DFT results

compound  symmetry  case  method  remark  result
TlCu7Al6O14  R-3, no. 148  -  hybrid DFT (HSE06)  -  calculated band-gap energy 2.69 eV
LiRe2Al  F-43m, no. 216  -  DFT (r2SCAN)  -  incompressibility 218 GPa
GaSi3C3N  Pmm2, no. 25  -  DFT (r2SCAN)  -  net magnetic moment μ 0.00 μB per atom
Ba2YF7  C2/c, no. 15  -  DFT (r2SCAN)  -  ρ 5.45 g/cm3; ΔE vs. competing phases 39 meV per atom; cohesive energy (E_coh) 5.73 eV per atom
BaPdAs  P63/mmc, no. 194  (10-12) surface plane  DFT (r2SCAN)  -  work function 3.44 eV
Sc2Si2O7  P43212, no. 96  F in an interstitial position  r²SCAN, against HSE06's band edges  -  donor level below the CBM 4.90 eV; acceptor ionisation energy (E_A − E_V) 2.02 eV; trap depth of the deepest defect level, relative to the nearest band edge 2.02 eV
Mg4Ti7O13(BO3)  P1, no. 1  -  r²SCAN+U  the magnetic order is undecided  largest atomic magnetic moment 0.69 μ_B; magnetisation μ_0M 0.11 T
Li4Sc3Zr7Ir8Cu3Sn6Sb4  P2  -  DD-r²SCANH with spin-orbit coupling  -  offset of the lowest direct gap above the band gap computed with DD-r²SCANH 0.10 eV